MACE-MPA-0 (machine-learned potential) run on S3SeSnZr (P1), In(Sn) center (5-fold site), 1 in 4 (remark: doubtful: it includes the strain energy of another functional's geometry) finished: energy of substitution = 0.55 eV
HSE06+D3(BJ) run on MoS4Se2Te2W3 (P3m1), P(S) center (site 4 of 4), 1 in 16 (remark: doubtful: it includes the strain energy of another functional's geometry) finished: energy of substitution = 1.49 eV
PET-OMat-S (machine-learned potential) run on Hf4PtPd (P4/mmm), Al substituting for Pt, 1 in 4 finished: energy of substitution = 1.79 eV
SevenNet-0 (machine-learned potential) run on CoFe3Nb2 (R-3m), Ga(Co) center, 1 in 4 finished: energy of substitution = -0.35 eV
DFT (r2SCAN) run on CuO6Ta2 (Immm), W(Ta) center, 1 in 8 finished: energy of substitution = 2.42 eV
hybrid DFT (HSE06) run on TiCoSi (P-62m), Ta substituting for Ti, 1 in 9 (remark: doubtful: it includes the strain energy of another functional's geometry) finished: energy of substitution = 0.47 eV
PET-OMat-S (machine-learned potential) run on Cs2O2Pb (P-1), K(Cs) center (site 3 of 4), 1 in 16 finished: energy of substitution = 0.02 eV
DFT (r2SCAN) run on LaScP (I4/mmm), Y substituting for Sc, 1 in 10 finished: energy of substitution = 0.37 eV
DFT-PBEsol run on Tl4PbTe3 (I4/mcm), Sb substituting for Te (8-fold site), 1 in 12 (remark: doubtful) finished: energy of substitution = 1.04 eV
DFT-PBEsol run on Cr2N5TiW2 (P3m1), C(N) center (site 1 of 5), 1 in 20 finished: energy of substitution = 0.36 eV
r2SCAN+D3(BJ)-ATM run on beta-Ga2Se3, Nb(Ga) center (site 2 of 2), 1 in 12 finished: energy of substitution = 1.08 eV
DFT (r2SCAN) run on AlB6Cr4 MAB phase, In(Al) center, 1 in 4 finished: energy of substitution = 2.15 eV